- ordered Mg0.9375Zn0.0625S (space group Im-3m): r²SCAN ΔE_f -1.61 eV per atom
- Zr-W-Re compound Zr3WRe5 (space group Cmcm), (1 1 2) surface: r²SCAN γ_surf 3.08 J/m2
- RbMn6Ge2 (space group P4/mmm): r²SCAN (remark: the magnetic order is undecided) largest local moment 3.93 μ_B, saturation magnetisation μ_0M_s 0.00 T, magnitude of the spin polarization at the Fermi level 0.00 %
- Cs-Li-Au compound CsLi2Au4 (space group P4/mmm), (0 0 1) surface: r²SCAN γ_surf 0.23 J/m2
- magnesium hafnium tin selenide Mg2HfSn2Se8 (space group C2/m), (0 0 1) surface: r2SCAN+rVV10 γ_surf 0.40 J/m2
- cobalt gallium germanide Co4Ga3Ge (space group R-3m): r²SCAN D_calc 9.16 g cm⁻³, decomposition energy ΔE_d (compound minus competing phases) 42 meV atom⁻¹, cohesive energy of the solid 4.04 eV per atom, N(E_F) 0.28 per eV per atom
- CsLa2NaSb8Th5 (space group P2/m): r2SCAN+rVV10 D_calc 7.30 g cm⁻³, decomposition energy ΔE_d (compound minus competing phases) 33 meV atom⁻¹, cohesive energy of the solid 4.88 eV per atom, N(E_F) 0.41 per eV per atom
- LaY2S4 (space group Cmcm), (023) surface: r²SCAN γ_surf 0.72 J/m2
- La-Co-Al compound LaCo2Al9 (space group P6/mmm): r2SCAN, harmonic lowest Γ-point optical phonon frequency (r2SCAN, negative if imaginary) 38 cm^-1, largest vibrational wavenumber at the Brillouin-zone centre (r2SCAN, LO shift omitted) 489 cm^-1, lowest cell-doubling phonon frequency (r2SCAN, negative if imaginary) 35 cm^-1, phonon ω_min (r2SCAN, negative if imaginary, else 0) 0 cm^-1, max. phonon freq. (r2SCAN) 490 cm^-1, mean vibrational frequency from the r²SCAN functional 246 cm^-1
- BaGeO5Si (space group P21/m): HSE06 theoretical band gap 5.69 eV
- I2TeZr2 (space group P63/mmc): optB86b-vdW total magnetic moment per atom 0.00 Bohr magnetons per atom
- La-Al compound La3Al (space group I4/mmm), (0 0 1) surface: GGA-PBEsol γ_surf 0.91 J/m2
- potassium silver gallium oxide KAgGa2O4 (space group Pc): HSE06 theoretical minimum direct energy gap 3.19 eV, bandgap calculated with spin–orbit coupling (SOC) 2.87 eV, D_calc 4.96 g cm⁻³, decomposition energy ΔE_d (compound minus competing phases) 36 meV atom⁻¹
- F8S (space group P-1), (1 0 -1) surface: r2SCAN+rVV10 γ_surf 0.10 J/m2
- Sm-Mg-Cu compound SmMgCu (space group P-62m), (21-31) surface: r²SCAN γ_surf 1.11 J/m2
- Sc6TiNb5O24 (space group P-1): HSE06 theoretical band gap 1.88 eV